| Formula | Symmetry | Functional | Energy of mixing from Sn5Ge11 and Si5Ge11 in the Pm structure [meV/atom] |
|---|---|---|---|
| Sn3Si2Ge11 | Pm | r2SCAN+rVV10 | 14.97 |